Computed values

| formula | symmetry | theory | remark | energy of mixing ΔE_mix (reference states: WInO4 and WAlO4, both in space group P-3m1) [meV/atom] |
|---|---|---|---|---|
| ordered WAl0.5In0.5O4 | P-3m1 | GGA-PBEsol | doubtful: the cell and its end members may not have kept one structure | 193.5 |